Simulation summary

| Formula | Symmetry | Method | Remark | Enthalpy of formation [eV/atom] |
|---|---|---|---|---|
| AlInZrV | P4mm | HSE06 | - | -0.21 |
| MoHf4S8Te2 | P3m1 | r²SCAN+rVV10 | - | -1.47 |
| Zr4N | Cmce | MACE-MPA-0 (machine-learned potential) | - | -0.75 |
| ordered Ca2Sn0.5Ge0.5Se3 | C2/m | HSE06 | - | -1.54 |
| ordered Ti0.25Zr0.75S1.5Se0.5 | R-3m | MACE-MPA-0+D3(BJ) (machine-learned potential) | - | -1.47 |
| InZnI3 | C2/m | optB88-vdW | doubtful: it includes the strain energy of another functional's geometry | -0.93 |
| NaBe4As3 | R-3m | PBEsol | - | -0.19 |
| LiSrSb | P6_3/mmc | r2SCAN | - | -1.13 |
| AuSrAs | P-6m2 | r2SCAN | - | -1.04 |
| Sn6P3Se4S2 | C2/m | PET-OMat-S (machine-learned potential) | doubtful: it includes the strain energy of another functional's geometry | -0.22 |
| HfTi2S4Se2 | Cm | r²SCAN+D3(BJ) | - | -1.58 |
| Cd2AgMgTe4 | Ama2 | r2SCAN | - | -0.50 |